Q: What does r²SCAN give for Nb2NiN4 in Pbam, orthorhombic?
A: The atomic volume is 9.8 A^3/atom.

Task: estimate the a learned potential, at 300 K with vibrations, on a structure that the potential relaxed and DFT didn't result for GaCuNiSc in F-43m, cubic.
Answer: mean atomic volume at T = 300 K from a machine-learned force field with lattice vibrations 14.27 A^3/atom

Task: estimate the r²SCAN+U result for σ-dinickel diphosphate.
Answer: shear modulus 73 GPa and Young's modulus of elasticity 186 GPa

Q: What does r²SCAN give for MoCuTlSe2S2 in C2, monoclinic?
A: The formation energy is -0.51 eV per atom.

Task: estimate the r²SCAN result for Ni3Co3C in P-31m, trigonal.
Answer: atomic volume 10.1 A^3/atom

Task: estimate the r²SCAN result for Al22CuFe11 in P4/mmm, tetragonal.
Answer: formation energy -0.25 eV per atom

Q: What does r²SCAN give for the (102) surface of FeAl in P21/m?
A: The surface energy per unit area is 1.81 J/m^2.

Task: estimate the r²SCAN result for ZrTi2Fe2Rh3Sn3 in P3m1.
Answer: ρ 8.69 g/cm^3, energy relative to competing phases 55 meV per atom, cohesive energy 5.15 eV per atom and DOS(EF) 0.54 per eV per atom

Q: What does r²SCAN give for CuGdO2 in R-3m, rhombohedral?
A: The max. atomic moment is 6.86 μB, the magnetization is 0.00 T and the ferromagnetic stabilization energy relative to the lowest competing magnetic order is -4 meV per magnetic atom.

Task: estimate the r²SCAN result for ordered Cd0.2Zn0.8O in Cmc21, orthorhombic.
Answer: atomic volume 12.6 A^3/atom

Q: What does r²SCAN give for eta-Ni3Ti in P63/mmc, hexagonal?
A: The shear modulus is 108 GPa and the Young's modulus of elasticity is 277 GPa.

Q: What does r²SCAN give for Al3Mn3Li2B16 in P6/mmm, hexagonal?
A: The magnetic moment is 0.00 Bohr magnetons per atom.

Q: What does PBEsol give for titanium nickelide in P31m, trigonal (remark: the magnetic order is undecided)?
A: The magnetic moment is 0.00 Bohr magnetons per atom.

Q: What does r²SCAN give for ReTa2Si in P42/n, tetragonal (non-spin-polarized)?
A: The formation energy is -0.48 eV per atom.

Q: What does PET-MAD, harmonic, on a structure that the potential relaxed and DFT didn't give for PtRh2La3 in P63/mmc, hexagonal (at: M)?
A: The lowest Γ-point optical phonon frequency from a machine-learned potential (negative if imaginary) is 32 cm^-1, the highest Γ-point phonon frequency without LO-TO splitting (machine-learning potential) is 155 cm^-1, the MLIP-predicted frequency of the softest cell-doubling mode (negative for an unstable mode) is 18 cm^-1, the imaginary soft-mode frequency from an ML potential (most negative value, 0 if none) is 0 cm^-1, the maximum phonon frequency (machine-learning potential) is 155 cm^-1 and the average phonon frequency from a machine-learning interatomic potential is 98 cm^-1.

Task: estimate the r²SCAN result for Ti7Ru6Os3Sb4 in R-3m.
Answer: magnetic moment 0.00 Bohr magnetons per atom

Q: What does r²SCAN give for the (111) surface of Ir2FeAl in Fm-3m?
A: The surface energy per unit area is 2.70 J/m^2.

Task: estimate the r²SCAN result for Zn2CuO3 in P2/m, monoclinic (remark: the magnetic order is undecided).
Answer: max. atomic moment 0.63 μB, magnetization 0.00 T and ferromagnetic stabilization energy relative to the lowest competing magnetic order 0.0 meV per magnetic atom

Q: What does r²SCAN+rVV10 give for Au2O3Se3S in P21/c, monoclinic?
A: The atomic volume is 19.7 A^3/atom.

Q: What does r²SCAN+U give for Ti2Sc4Fe4Cu8O21 in P1, triclinic?
A: The ρ is 4.85 g/cm^3.

Q: What does r²SCAN+U+rVV10 give for Mo2O2BrCl5 in P21 (remark: the magnetic order is undecided)?
A: The max. atomic moment is 0.40 μB, the magnetization is 0.00 T and the ferromagnetic stabilization energy relative to the lowest competing magnetic order is 0.0 meV per magnetic atom.

Q: What does OFR2 give for Cr4CH3 in Pm-3m, cubic?
A: The formation energy is -0.08 eV per atom.

Q: What does r²SCAN give for W3CrPt8 in Fmmm?
A: The ρ is 19.90 g/cm^3, the energy relative to competing phases is 23 meV per atom, the cohesive energy is 6.41 eV per atom and the DOS(EF) is 0.61 per eV per atom.

Q: What does r²SCAN give for copper thiogallate in I4/mcm, tetragonal?
A: The ρ is 4.62 g/cm^3 and the cohesive energy is 3.62 eV per atom.
Experiment gives CuGaS2 (gallite, I-42d) a density of 4.2 g/cm³.